Calculated properties

| crystal | space group | functional | remark | ΔE_mix vs. Fm-3m HfC and Fm-3m HfN [meV per atom] |
|---|---|---|---|---|
| Hf4C3N | Pm-3m | r²SCAN | doubtful: it includes the strain energy of another functional's geometry | -66.70 |